- gaseous NbF5, name: niobium pentafluoride: binary-encounter-Bethe (BEB) theory on G0W0 levels//ωB97X-D3(BJ) (remark: not checked against measurements) total electron-impact ionization cross section Q_ion(20 eV) 1.16 Å², total electron-impact ionization cross section Q_ion(30 eV) 4.04 Å², total electron-impact ionization cross section Q_ion(50 eV) 7.19 Å², total electron-impact ionization cross section Q_ion(70 eV) 8.66 Å², total electron-impact ionization cross section Q_ion(100 eV) 9.43 Å², total electron-impact ionization cross section Q_ion(200 eV) 8.82 Å²